First-principles data

With DFT-HSE06, we obtain for tetragonal K₂CoH₅ in P4/mmm a calculated direct gap Eg^dir of 3.26 eV and a calculated SOC-corrected band gap of 3.20 eV.
With DFT-HSE06, we obtain for monoclinic LiFe(SO₄)₂ in P2₁ a calculated energy band gap of 3.50 eV.
Calculations on cubic CaCu₃Ga₂Sb₂O₁₂ in Pn3̄ with r2SCAN+U yield a ΔHf of -1.75 eV per atom.
With DFT-HSE06, we obtain for RaZr(AsO4)2 in C2/m a calculated energy band gap of 5.84 eV.
Calculations on monoclinic Gd₂WO₆ in P2/c with DFT-r2SCAN yield a stiffness coefficient c11 of 238 GPa, a stiffness coefficient c12 of 104 GPa, a stiffness coefficient c13 of 108 GPa, a stiffness coefficient c22 of 293 GPa, a stiffness coefficient c23 of 115 GPa and a stiffness coefficient c33 of 251 GPa.
With DFT-r2SCAN, we obtain for triclinic La₂(HPO₃)₃·2H₂O in P1̄ a dE_g/dP of 101 meV/GPa, a calculated hydrostatic deformation potential of the gap (dE_g/dlnV) of -4.20 eV, a calculated direct band gap deformation potential ∂Eg,dir/∂ln V of -4.34 eV and an incompressibility K of 41.6 GPa.
Calculations on orthorhombic Ho₂NiGe₆ in Amm2 with DFT-r2SCAN yield a Bader partial charge averaged over Ho sites of 1.57 e, a Bader partial charge averaged over Ni sites of -0.58 e and a Bader partial charge averaged over Ge sites of -0.43 e.
Calculations on Pd5AgSb in P4/mmm with DFT-r2SCAN yield an atomic volume of 17.0 Å³ per atom.
Calculations on triclinic C₂₂H₂₀N₂O₁₈U₂ in P1̄ with r2SCAN+rVV10 shifted to the HSE06 gap yield an E_onset (direct absorption, α = 1/μm) of 3.35 eV, a calculated absorption onset relative to the band gap of 0.06 eV, an E_onset (direct absorption, α = 10/μm) of 3.97 eV, an α at 589 nm (direct transitions only) of 0.00 per μm and an ideal solar conversion efficiency of a 0.5 micron thick PV cell without phonon-assisted absorption of 1.8 %.
Calculations on rhombohedral Tl₄CePu₃S₈ in R3̄m with r2SCAN+rVV10 yield a me* (∥ ab) of 4.9 m_0 and an electron effective mass along c of 14 m_0.
With r2SCAN+rVV10, we obtain for tetragonal CuSb₂Xe₄F₂₀ in I4̄ a Cu-projected spin moment magnitude from a calculation with spin-orbit coupling of 0.76 Bohr magnetons and a net spin magnetisation including spin-orbit coupling of 1.00 μB per formula unit.
Calculations on rhombohedral Sc₆UO₁₂ in R3̄ with DFT-r2SCAN yield an energy above hull (E_hull) of 7 meV per atom, a cohesive energy Ec of 7.09 eV per atom, a density of 5.14 g cm⁻³ and a formation energy per atom including spin-orbit coupling of -3.754 eV per atom.
Calculations on monoclinic SrCa₈Ir₂ in C2/m with DFT-r2SCAN yield an ε″ (interband, 3 eV) of 4.9 and an ε″ (interband, 5 eV) of 2.5.
With DFT-HSE06, we obtain for Ba2Ir3InSn4 in P-4m2 a calculated energy band gap of 0.00 eV.
With DFT-r2SCAN, we obtain for the Mössbauer hyperfine parameters of 193Ir in orthorhombic FeRhIr₄ in Pmmm a mean IS (vs. metallic Ir) of 0.39 mm/s.
Calculations on rhombohedral Y₈CP₃Se₃ in R3̄m with DFT-r2SCAN yield an ε″ (interband, 0.5 eV) of 29, an ε″ (interband, 0.75 eV) of 9.0, an ε″ (interband, 1 eV) of 4.0, an ε″ (interband, 1.25 eV) of 5.0, an ε″ (interband, 1.5 eV) of 4.8 and an ε″ (interband, 2 eV) of 3.4.
With DFT-r2SCAN, we obtain for orthorhombic Sr₃Rh₂Ga₉ in Immm a minimum rhodium–gallium bond distance d_min of 2.51 Å, a dNN(Ga–Ga) of 2.65 Å and a minimum strontium–gallium bond distance d_min of 3.20 Å.
Calculations on Li3InRh2O6 in C2/m with DFT-r2SCAN yield a Bader partial charge averaged over Li sites of 0.91 e, a Bader partial charge averaged over In sites of 1.90 e, a Bader partial charge averaged over Rh sites of 1.26 e and a Bader partial charge averaged over O sites of -1.19 e.
Calculations on tetragonal Ti₂MoNi in P4/mmm with DFT-r2SCAN yield an atomic volume of 14.6 Å³ per atom.
With DFT-r2SCAN, we obtain for orthorhombic V₂CrGa in Ama2 a magnetic moment per atom of 0.13 Bohr magnetons per atom.
Calculations on orthorhombic MnNi₂Pt₃ in Cmmm with DFT-r2SCAN yield an atomic volume of 13.7 Å³ per atom.
Calculations on monoclinic C₁₆H₁₂O₅Zn in P2/c with r2SCAN+rVV10 yield a conduction-band effective mass of 3.80 m_0.
With r2SCAN+rVV10, we obtain for monoclinic C₁₂H₁₄B₂F₈N₂ in P2₁/c an absolute value of eQV_zz/h at the nitrogen nucleus of 0.705 MHz and a highest pure quadrupole resonance frequency of nitrogen of 0.544 MHz.
Calculations on Ca2RhPd in P4/mmm with DFT-r2SCAN yield an electronic DOS at the Fermi energy of 0.33 per eV per atom.
Calculations on monoclinic CaCuGe₂O₆ in P2₁/c with DFT-r2SCAN yield a minimum germanium–oxygen bond distance d_min of 1.71 Å, a minimum copper–oxygen bond distance d_min of 1.92 Å and a minimum calcium–oxygen bond distance d_min of 2.34 Å.
With r2SCAN+rVV10, we obtain for rhombohedral GeSe (germanium monoselenide) in R3̄m a stiffness coefficient c11 of 121 GPa, a stiffness coefficient c12 of 30.3 GPa, a stiffness coefficient c13 of 11.4 GPa, a stiffness coefficient c33 of 26.6 GPa, a stiffness coefficient c44 of 10.6 GPa and a stiffness coefficient c14 of 5.1 GPa.
Calculations on triclinic C₉H₁₁N₃O₃S₂ in P1̄ with r2SCAN+rVV10 yield a mh* (7° from b) of 4.2 m_0, a mh* at 21° from [11̄1̄] of 11 m_0 and a mh* at 22° from [11̄1] of 18 m_0.
With r2SCAN+rVV10, we obtain for Na2BeTe2 in Ibam a hole effective mass along c of 1.1 m_0, a b-axis hole effective mass of 1.3 m_0 and a hole effective mass along a of 1.6 m_0.
Calculations on Y(HSO4)3·H2O in P-1 with DFT-r2SCAN yield a valence-band separation Ev1 − Ev2 of 0.02 eV.
Calculations on tetragonal Sc₄MgAu₅ in P4/mmm with DFT-r2SCAN yield a calculated energy band gap of 0.00 eV.
Calculations on orthorhombic Ti₈WSn₂ in Immm with DFT-r2SCAN yield a Ti 3d orbital occupancy per atom of 2.9, a mean energy of the filled titanium 3d states measured from the Fermi level of -1.38 eV, a W 5d orbital occupancy per atom of 5.2, a mean energy of the filled tungsten 5d states measured from the Fermi level of -2.03 eV, a Sn 5s orbital occupancy per atom of 1.4 and a mean energy of the filled tin 5s states measured from the Fermi level of -8.29 eV.
With DFT-r2SCAN, we obtain for trigonal Y₃RhCu₂ in P3̄m1 a Bader volume averaged over Y sites of 15.9 Å³, a Bader volume averaged over Rh sites of 29.2 Å³ and a Bader volume averaged over Cu sites of 23.0 Å³.